DFT results

(2 3̄ 5)//(1̄ 0 1̄) asymmetric boundary (104°) in MnP-structured NiSi by PBEsol + Landauer transport (remark: the same calculation in r2SCAN missed its lab check on pure metals' clean boundaries; may depend on the cell's size; may not be converged) -> RA 1.85 fΩ m², ⟨R⟩ for electrons impinging from the (2 3̄ 5) grain 51.0 %, ⟨R⟩ for electrons impinging from the (1̄ 0 1̄) grain 54.8 %, Landauer conductance per unit area 0.2860 ×10¹⁵ S/m²
Σ51 (117)[1-10] symmetric tilt grain boundary in fcc Cu by r2SCAN + Landauer transport (remark: this method missed its lab check) -> RA 0.123 fΩ m², mean electron reflection probability 12.2 %, Landauer conductance per unit area 0.9868 ×10¹⁵ S/m²